First-principles data

We ran EAM (force field) on Co2NiCu intermetallic (P3m1, #156) and found that its elastic tensor component C44 is 54.97 GPa, its isotropic Poisson ratio (VRH) is 0.314, its polycrystalline longitudinal sound velocity is 5.264 km/s, its aggregate shear-wave velocity V_S is 2.740 km/s and its elastic Debye temperature θ_D is 407.2 K.